Simulation summary

When Sr on Nb's site in ferroelectric LiNbO3 (R3c) is calculated with DD-RSH-CAM, the trap level Et − Ev (3+/1+) is 2.31 eV, the trap depth Ec − Et (3+/1+) is 3.89 eV, the trap level Et − Ev (1+/1-) is 2.57 eV, the trap depth Ec − Et (1+/1-) is 3.62 eV, the trap level Et − Ev (1-/3-) is 2.84 eV and the trap depth Ec − Et (1-/3-) is 3.36 eV.
We ran HSE06 hybrid DFT on the Al_Si-Fᵢ complex in 4H-carborundum (No. 186) (Si(h) site, total magnetization 1 μ_B (q = -1) and 0 μ_B (q = -2)) (remark: one charge is never the lowest (negative U); the pair isn't bound at some charges) and found that its trap level Et − Ev (1-/2-) is 1.09 eV and its trap depth Ec − Et (1-/2-) is 2.05 eV.
We ran DD-RSH-CAM on Pᵢ in Ge₄Se₃S (No. 2) (ordered phase of the alloy) (remark: a lower state may be missing; may be too deep; a charge may not be stable; this method missed its lab check) and found that its trap level Et − Ev (3+/1+) is 0.17 eV, its trap depth Ec − Et (3+/1+) is 1.24 eV, its trap level Et − Ev (0/1-) is 0.21 eV and its trap depth Ec − Et (0/1-) is 1.20 eV.
When Re_Y in YAl₃N₄ (No. 8) (ordered phase of the alloy) is calculated with HSE06 hybrid DFT (remark: spin-orbit coupling matters here, and is left out; less sure for a partly filled d or f shell; the host's gap may be too narrow), the trap level Et − Ev (3+/2+) is 1.05 eV, the trap depth Ec − Et (3+/2+) is 2.68 eV, the trap level Et − Ev (2+/1+) is 1.88 eV, the trap depth Ec − Et (2+/1+) is 1.85 eV, the trap level Et − Ev (1+/0) is 2.77 eV and the trap depth Ec − Et (1+/0) is 0.96 eV.
We ran HSE06 hybrid DFT on Cu_Sn in rutile tin(IV) oxide (spin magnetic moments of 2 and 1 μB in charge states -1 and -2, respectively) and found that its trap level Et − Ev (1-/2-) is 2.39 eV and its trap depth Ec − Et (1-/2-) is 0.47 eV.
When Wᵢ in baddeleyite-type hafnium(IV) oxide (most stable configuration of each charge state) is calculated with r2SCAN meta-GGA (remark: the spin is unsure; not checked against measurements), the trap level Et − Ev (1+/0) is 3.62 eV, the pressure derivative of the (+1/0) level position above the valence-band maximum is -27 meV/GPa and the pressure derivative of the (+1/0) level depth below the conduction-band minimum is 32 meV/GPa.
When Os_Ti in rutile titanium(IV) oxide (No. 136) (spin magnetic moments of 1 and 0 μB in charge states -1 and -2, respectively) is calculated with r2SCAN meta-GGA (remark: the spin is unsure; depends on the cell's size; this method missed its lab check), the trap level Et − Ev (1-/2-) is 2.08 eV and the trap depth Ec − Et (1-/2-) is 0.14 eV.
When Ag_Al in Ga₇AlAs₈ (No. 216) (ordered phase of the alloy) is calculated with r2SCAN with HSE06 band edges + a polaron self-interaction correction (remark: spin-orbit coupling matters here, and is left out; less sure for a partly filled d or f shell; may be too deep), the trap level Et − Ev (1-/2-) is 0.93 eV and the trap depth Ec − Et (1-/2-) is 0.56 eV.
When the S_N-S_N complex in aluminium nitride (AlN) (most stable configuration of each charge state) is calculated with HSE06 hybrid DFT (remark: the pair may not be bound; its two charges lie on unlike sites or axes; not checked against measurements), the trap level Et − Ev (1+/0) is 5.03 eV, the pressure derivative of the (+1/0) level position above the valence-band maximum is 10 meV/GPa and the pressure derivative of the (+1/0) level depth below the conduction-band minimum is 34 meV/GPa.
We ran r2SCAN with HSE06 band edges on Auᵢ in c-boron monophosphide (remark: a lower state may be missing; spin-orbit coupling matters here, and is left out; less sure for a partly filled d or f shell) and found that its trap level Et − Ev (1+/0) is 1.44 eV and its trap depth Ec − Et (1+/0) is 0.53 eV.
When an adatom of Ni on free-standing monolayer SnS (puckered) is calculated with r2SCAN+rVV10 + SOC (remark: the same atoms are lower as another defect; an unsure charge correction; such values missed their lab check), the trap level Et − Ev (2+/1+) is -0.05 eV, the trap depth Ec − Et (2+/1+) is 1.84 eV and the CTL (+2/+1) w.r.t. vacuum is -5.02 eV.
When the La_Hf-W_Hf complex in hafnium zirconate (HfZrO₄) (No. 7) (alloy with ordered site occupancies, energetically preferred defect structure taken separately for each charge) is calculated with r2SCAN meta-GGA (remark: its two charges lie on unlike sites or axes; not checked against measurements), the trap level Et − Ev (0/1-) is 3.03 eV, the pressure derivative of the (0/-1) level position above the valence-band maximum is 12 meV/GPa and the pressure derivative of the (0/-1) level depth below the conduction-band minimum is 1 meV/GPa.
When Sn_Se in MgZn₃Se₄ (No. 215) (ordered phase of the alloy) is calculated with r2SCAN with HSE06 band edges (remark: a charge may not be stable; the host's gap may be too narrow), the trap level Et − Ev (3+/2+) is 0.69 eV, the trap depth Ec − Et (3+/2+) is 1.95 eV, the trap level Et − Ev (2+/1+) is 0.80 eV and the trap depth Ec − Et (2+/1+) is 1.84 eV.
We ran G₀W₀@r2SCAN + r2SCAN relaxation energies on Cu_Si in silicon carbodiimide nitride (Si₂CN₄) (No. 41) (remark: less sure for a partly filled d or f shell; an unsure finite-size correction; the carriers may be the host's own; a charge may not be stable; the host's gap may be too narrow; not converged with the cell's size; not checked against measurements) and found that its trap level Et − Ev (2-/3-) is 5.83 eV.
We ran G₀W₀@r2SCAN + r2SCAN relaxation energies on Pt_Al in zincblende aluminum monophosphide (No. 216) (remark: spin-orbit coupling matters here, and is left out; less sure for a partly filled d or f shell; a charge may not be stable; not converged with the cell's size; not checked against measurements) and found that its trap level Et − Ev (2+/1+) is 0.35 eV.
When Auᵢ in dysprosium sesquioxide (Dy₂O₃) (No. 206) is calculated with DD-RSH-CAM (remark: a lower state may be missing; spin-orbit coupling matters here, and is left out; the carriers may be the host's own; less sure for a partly filled d or f shell; a charge may not be stable; the host's gap may be too wide; this method missed its lab check), the trap level Et − Ev (4+/3+) is 0.88 eV, the trap depth Ec − Et (4+/3+) is 5.84 eV, the trap level Et − Ev (3+/2+) is 1.99 eV, the trap depth Ec − Et (3+/2+) is 4.74 eV, the trap level Et − Ev (2+/1+) is 2.07 eV and the trap depth Ec − Et (2+/1+) is 4.66 eV.